First-principles data

| formula | space group | case | method | remark | result |
|---|---|---|---|---|---|
| GeTe | - | film with its surfaces parallel to the (100) planes, approximately 12 Å thick, with Cd on the outermost Ge sites | rev-vdW-DF2 | - | density of states within about 0.2 eV of the Fermi level 0.269 states/eV per atom |
| fcc Al | - | (111)-oriented surface, film thickness 9.2 Å | WC | - | density of states within about 0.2 eV of the Fermi level 0.454 states/eV per atom |
| Co2B (cobalt boride) | I4/mcm | (101)-oriented surface, film thickness 4.8 Å | GGA-PBEsol | - | density of states within about 0.2 eV of the Fermi level 1.232 states/eV per atom; spin polarisation near the Fermi level -67.77 %; largest spin moment on one atom 1.137 μB |
| Au3In intermetallic | Pmmn | (100)-oriented surface, film thickness 7.1 Å | GGA-PBE | doubtful: the k-mesh, or the interpolation on it, may be too coarse | density of states within about 0.2 eV of the Fermi level 0.388 states/eV per atom |
| NbW3S8 (niobium tungsten sulfide) | Cm | two-dimensional (2D) nanosheet, 1 layer thick | LDA | - | density of states within about 0.2 eV of the Fermi level 0.303 states/eV per atom |
| HfZr2CN2 | Imm2 | - | GGA-PBE | - | density of states within about 0.2 eV of the Fermi level 0.273 states/eV per atom |
| VTaC2 (vanadium tantalum carbide) | P4/mmm | (110)-oriented surface, film thickness 8.7 Å | GGA-PBE | - | density of states within about 0.2 eV of the Fermi level 0.579 states/eV per atom |
| MnPtAs (manganese platinum arsenide) | F-43m | (110)-oriented surface, film thickness 10.5 Å | GGA-PBEsol | - | density of states within about 0.2 eV of the Fermi level 0.397 states/eV per atom; spin polarisation near the Fermi level 51.28 %; largest spin moment on one atom 3.790 μB |
| HfTiSi4 | F222 | (110) surface, 4.3 Å film | GGA-PBEsol | - | density of states within about 0.2 eV of the Fermi level 0.471 states/eV per atom |
| Cu2NiSn intermetallic | Cmcm | (001)-oriented surface, film thickness 6.5 Å | GGA-PBE | doubtful | density of states within about 0.2 eV of the Fermi level 0.604 states/eV per atom |
| Au2Ag intermetallic | Immm | (010)-oriented surface, film thickness 6.1 Å | PW91 | - | density of states within about 0.2 eV of the Fermi level 0.306 states/eV per atom |
| ZrTiSi2 | P21/m | (010) surface, 7.4 Å film | PW91 | - | density of states within about 0.2 eV of the Fermi level 0.587 states/eV per atom |
| AgNiCuAl intermetallic | P4mm | - | r²SCAN | - | density of states within about 0.2 eV of the Fermi level 0.365 states/eV per atom; mean Fermi velocity 7.184 10⁵ m/s |
| TaFeP (tantalum iron phosphide) | Pnma | (001)-oriented surface, film thickness 13.7 Å | LDA | doubtful | density of states within about 0.2 eV of the Fermi level 0.720 states/eV per atom |
| W3Mo intermetallic | P21/m | (010)-oriented surface, film thickness 8.9 Å | GGA-PBE | - | density of states within about 0.2 eV of the Fermi level 0.741 states/eV per atom |
| HfZrN2 (hafnium zirconium nitride) | P-6m2 | (11-20)-oriented surface, film thickness 4.7 Å | optB88-vdW | - | density of states within about 0.2 eV of the Fermi level 0.642 states/eV per atom |
| D0a TaNi3 | - | (100)-oriented surface, film thickness 4.2 Å | GGA-PBEsol | doubtful | density of states within about 0.2 eV of the Fermi level 0.758 states/eV per atom |
| Ti2TaAl3 intermetallic | Pmmm | (110)-oriented surface, film thickness 9.2 Å | GGA-PBEsol | - | density of states within about 0.2 eV of the Fermi level 0.945 states/eV per atom |
| MoGe2 | Pnma | (001) surface, 12.8 Å film | rev-vdW-DF2 | - | density of states within about 0.2 eV of the Fermi level 0.376 states/eV per atom |
| TiNiGe2 (titanium nickel germanide) | Pmn21 | (100)-oriented surface, film thickness 7.7 Å | GGA-PBE | - | density of states within about 0.2 eV of the Fermi level 0.595 states/eV per atom |
| MgS (magnesium sulfide) | - | film with its surfaces parallel to the (001) planes, approximately 10 Å thick, with Mn on the outermost Mg sites | GGA-PBE | - | density of states within about 0.2 eV of the Fermi level 0.108 states/eV per atom; spin polarisation near the Fermi level -9.07 %; largest spin moment on one atom 4.297 μB |
| tetragonal WSi2 | - | (110)-oriented surface, film thickness 11.3 Å | GGA-PBE | - | density of states within about 0.2 eV of the Fermi level 0.459 states/eV per atom |
| NbS2 | P42/mnm | (101) surface, 8.7 Å film | GGA-PBEsol | doubtful | density of states within about 0.2 eV of the Fermi level 0.368 states/eV per atom |
| ScAg | - | (110) film, about 10 Å thick, with La for the outermost Sc | GGA-PBE | - | density of states within about 0.2 eV of the Fermi level 1.161 states/eV per atom |